Calculated properties

When the (001) surface plane of Rb2SbF5 [Cmcm] (13.6 Å thick film) is calculated with r²SCAN+D4, the calculated smallest direct gap is 5.087 eV. We ran HISS+SOC on a thin film exposing the (010) face of SrYAuSe3 (≈8-Å-thick layer, indices in the ordered crystal's lattice basis) and found that its calculated smallest direct gap is 2.983 eV. When a 2D sheet of HfZrTiS6 [Cm] (2 monolayers) is calculated with rev-vdW-DF2, the calculated smallest direct gap is 0.606 eV. When a 2D sheet of SrGe2I6 [C2/m] (1L) is calculated with DFT-LDA, the calculated smallest direct gap is 2.482 eV.